Within r²SCAN+rVV10, the etch step (*O)SiF3 + HCOOH(g) → *OH + SiF3(OCHO)(g) (HCOOH breaking the last Si-O back bond; once the site has reacted with 2 HF) on OH-functionalized amorphous SiO₂ at 4.1 OH/nm² (initial d(Si-F) = 1.56, 1.57, 1.57 Å and d(Si-O) = 1.60 Å at the reacting Si, 1.60 Å bond broken, cell area 1.45 nm²) (remark: one patch of a glass that a learned potential made; one site of one small amorphous model; the saddle covers only a later part of the step; the surface is metastable, as it has a lower form) is found to have a zero-point energy correction to the barrier relative to the adsorbed reactant of -0.03 eV and a ΔZPE (separated reactants → TS) of 0.02 eV.
The reaction GeH4(g) + Cl* → GeH3* + HCl(g) (exchange with a surface group; the two bonds swap partners) at a surface Si atom on Cl-covered Si(111) (1.15 nm² cell) was studied in transition-state theory on rev-vdW-DF2//r²SCAN+rVV10 (remark: not checked against measurements), where its log_10 r for barrier crossing from the gas phase (r in s⁻¹ per unoccupied site, p = 1 Torr, T = 400 °C) equals -18.6, its log_10 r for barrier crossing from the gas phase (r in s⁻¹ per unoccupied site, p = 1 Torr, T = 600 °C) equals -13.6, its log_10 r for barrier crossing from the gas phase (r in s⁻¹ per unoccupied site, p = 1 Torr, T = 800 °C) equals -10.4 and its log_10 r for barrier crossing from the gas phase (r in s⁻¹ per unoccupied site, p = 1 Torr, T = 1000 °C) equals -8.1.